Computed values

Zn3S2Te [P63mc] | r2SCAN | harmonic mean of the directional hole effective masses 0.333 m₀
Al4Se3S3 [Cm], +1% uniaxial strain along [001], other dimensions held | r²SCAN+D3(BJ) | total energy per atom referenced to zero strain 0.860 meV per atom | σ (uniaxial, tension positive) 1.283 GPa
WRu2In [P4/mmm] | r2SCAN | computed band-gap energy 0.0 eV
PbHOBr [P63mc] | HSE06 (remark: without LO-TO splitting) | highest optical phonon frequency at Γ 3772 cm⁻¹